First-principles data

Calculations on Sr2CoRhO5 (Cmc21, No. 36) with r2SCAN+U yield a distance between the nearest cobalt and oxygen atoms of 1.77 Å, a distance between the nearest rhodium and oxygen atoms of 2.06 Å and a distance between the nearest strontium and oxygen atoms of 2.41 Å.
With r2SCAN+U, we obtain for La2Np2O9 (P-1, No. 2) a distance between the nearest neptunium and oxygen atoms of 1.84 Å and a distance between the nearest lanthanum and oxygen atoms of 2.40 Å.